GGA-PBEsol gives a neutral germanium vacancy defect (next to 1 Si and 3 Sn) in Si₇Ge₂Sn₅ (Cm) (42-atom cell, from the pure elements) (remark: doubtful) an E_form of 1.2 eV.